Simulation summary

Compound	Space group	Case	Theory	Surface energy [J/m2]
HfO2	P42/nmc	(100) surface, 3.6 Å film	r2SCAN	1.12